First-principles data

According to r2SCAN molecular dynamics, the recoil ejection of Cl from the surface of silicon (100) (clean p(2×2) asymmetric-dimer starting surface, HCl uptake 1.7 nm⁻²) (5.04 eV primary knock-on atom Cl in the topmost position, 1 Cl–Si bond to the slab, directed along the normal toward vacuum, 1.18 nm² cell, 0 K, one simulation) has a force pulling the Cl back (at 10.16 fs) of 2.59 eV/Å, a force pulling the Cl back (at 22.47 fs) of 2.30 eV/Å, a force pulling the Cl back (at 35.67 fs) of 1.85 eV/Å, a force pulling the Cl back (at 55.47 fs) of 0.99 eV/Å and a force pulling the Cl back (at 77.47 fs) of 0.37 eV/Å.